[r²SCAN] m-hafnium dioxide, Feᵢ, μ_tot(q = +2) = 4 μB, μ_tot(q = +1) = 3 μB (remark: the spin is unsure; a lower electronic state was found; the host also self-traps holes; such energies were too low in their lab check): vertical emission energy if radiative (hole capture at charge +1) = 1.67 eV, vertical photoionization energy (hole release from charge +2) = 3.41 eV